Computed values

amorphous HfF4, reaction HfBr* + F* + HBr(g) → HfBr2* + HF(g) at a top Hf atom (originally bonded to 6 F), in-plane supercell area: 1.39 nm2 by rev-vdW-DF2//r²SCAN+rVV10 (remark: not checked against measurements; one site of one small amorphous model) → ΔE of ligand uptake 0.30 eV
CoCl2(10-14) with one added CoCl2 unit, reaction Co(CH3)* + Cl* + CH4(g) → Co(CH3)2* + HCl(g) at the added Co atom (originally bonded to 4 Cl), 1.49 nm² cell by HSE06-D3(BJ)//r²SCAN+rVV10 (remark: not checked against measurements; another spin state is close in energy) → ΔE of ligand uptake 2.84 eV